a-InGaZnO4, Zn atom (bonded to 4 O; 2.95 Å from the defect) at interstitial H (charge +1; as a hydroxyl; nearest metals Ga at 2.4 Å, Zn at 2.5 Å, Zn at 2.7 Å, Zn at 2.8 Å and Ga at 2.9 Å) by LAK on r²SCAN geometries (remark: such values missed their lab check; a learned potential made the glass; includes a lasting rearrangement of the glass) => ⁶⁷Zn C_Q -14.8 MHz